DFT results

With DFT-r2SCAN, we obtain for ThCoBC(111) surface [P4/nmm] (ISPIN = 1) a workfunction of 3.4 eV.

With DFT-r2SCAN, we obtain for W₁₁Al₄(001) surface [P4₂/mnm] a workfunction of 4.2 eV.